First-principles data

amorphous InGaZnO4 (cooled at 3 K/ps), O atom (bonded to 1 In, 1 Ga and 1 Zn; 2.49 Å from the defect) at an O vacancy holding two H (charge +2; as one H on metal and a hydroxyl; the missing O was bonded to 2 In and 1 Zn; nearest metals In at 2.1 Å, Zn at 2.1 Å, In at 2.2 Å, Ga at 2.9 Å and Zn at 3.4 Å) by HSE06 on r2SCAN geometries (remark: such values missed their lab check; a learned potential made the glass) => ¹⁷O C_Q 5.24 MHz